DFT results

LAK on r2SCAN geometries run on amorphous In-Zn oxide (In:Zn = 1:5), O atom (bonded to 2 In and 2 Zn; 2.75 Å from the defect) at an O vacancy holding one H (charge -1; as H on metal; the missing O was bonded to 1 In and 3 Zn; nearest metals Zn at 1.9 Å, Zn at 2.0 Å, Zn at 2.1 Å, In at 2.6 Å and Zn at 3.1 Å) (remark: such values missed their lab check; a learned potential made the glass; metals trap two of the electrons, and in HSE06 such forms are almost never as stable as charge +1) finished: quadrupole coupling C_Q of ¹⁷O = 1.67 MHz
optB86b-vdW on r2SCAN geometries run on Mo2C (Pbcn), Y migration by the vacancy mechanism, on Mo's site, paired with a vacancy of Mo, axes a < c < b, rich limits set by the pure elements or spontaneous vacancies, ignoring other compounds (remark: the same calculation in r2SCAN missed its lab check; diffusion in real samples may be far faster) finished: activation energy of diffusion with equilibrium vacancies (Mo-rich) = 5.14 eV, activation energy of diffusion with equilibrium vacancies (C-rich) = 4.86 eV
PBEsol at r2SCAN's lattice run on zinc blende ZnSe (F-43m), Li on the Zn site, q = -1, point group Td finished: mean distance from Li to 4 Se neighbours (for the defect's Li, 64-site cell, one k-point) = 2.474 Å
HSE06 on r2SCAN geometries run on amorphous mixed oxide of indium, gallium and zinc in the atomic proportions 1:4:1, Zn atom (bonded to 4 O; 3.64 Å from the defect) at an O vacancy (charge +2; the missing O was bonded to 2 Ga and 1 Zn; nearest metals Zn at 2.0 Å, Ga at 2.4 Å, Ga at 3.0 Å, Zn at 3.5 Å and In at 3.6 Å) (remark: such values missed their lab check; a learned potential made the glass) finished: quadrupole coupling C_Q of ⁶⁷Zn = 40.3 MHz